Simulation summary

formula	space group	system	lab value	method	remark	result
ordered In₀.₇₅Ga₀.₂₅Se	-	2D sheet	-	PBEsol	doubtful	electron affinity 4.37 eV
RhNb	P2₁/m	(0 0 1) facet, 9.7 Å film	-	PBEsol	-	density of states within about 0.2 eV of the Fermi energy 0.848 states/eV per atom
TiCo2Al2	R3m	Mn substituting for Co (next to 6 Al and 6 Co), 1 in 14	-	r²SCAN	doubtful: it includes the strain energy of another functional's geometry	energy of substitution -0.11 eV
Fe2Te	P-3m1	sheet, 2 layers	-	PBEsol+DMFT	-	largest long-lived d-shell local moment in the paramagnetic state 2.096 μ_B; highest instantaneous on-site magnetic moment of the d electrons 2.481 μ_B
CoW	R3̄m	(101̄0) facet, 4.6 Å film	-	MACE-MPA-0 (machine-learned potential)	-	E_surf 2.32 J/m2
Lu₂CAt₂	P3̄m1	2D sheet, 2 layers	-	HSE06+D3	-	energy of cleavage 0.24 J/m2
rock-salt ZrN	Fm-3m	Re substituting for Zr, 1 in 16	-	PBEsol	-	density of states within about 0.4 eV of the Fermi energy 0.344 states/eV per atom
Ni2AuIn2	P3m1	-	-	PBEsol	-	density of states within about 0.4 eV of the Fermi energy 0.567 states/eV per atom
YDS	P4₃2₁2	-	-	PBEsol	-	Debye temperature from elastic constants 575.5 K
zinc aluminate	Cmcm	-	ZnAl2O4 (gahnite, Fd-3m): shear modulus 95.1 GPa (Voigt-Reuss-Hill average, Brillouin scattering); ZnAl2O4 (spinel, Fd-3m): Young's modulus 242 GPa (ceramic, fully dense)	PBEsol	-	directionally averaged hole effective mass (harmonic mean) 1.418 m_e; G_VRH 75.73 GPa; E_Hill 203.5 GPa; maximum zone-centre vibrational frequency of the computational cell 738.4 1/cm; Hill-averaged Poisson ratio 0.343; isotropic aggregate VP 7.966 km s⁻¹
Zn₃HgSTe₃	P3m1	neutral zinc-site vacancy (next to 4 Te), 32-atom cell, from the pure elements	-	HSE06	doubtful: it includes the strain energy of another functional's geometry	E_form 2.50 eV
NbTaAl₂O₈	Cm	nitrogen replacing oxygen (site 8 of 8), 12.5% N	-	PBEsol	-	net magnetic moment of the simulation cell (spin only) 1 μ_B; maximum site-projected spin moment 0.516 μ_B